DFT results

[r²SCAN on HSE06 geometries] monoclinic ZrO2, complex formed by Si incorporated on the Zr sublattice and the O self-interstitial, charge +1, spin 1/2, about C1 symmetry, nucleus: Zr with 8 O at 2.04 to 2.71 Å, 2.71 Å from the atom with the most spin: C_Q(⁹¹Zr) = -58.3 MHz, ∫(ρ↑ − ρ↓) dV over the atom's Voronoi cell = -0.003 electrons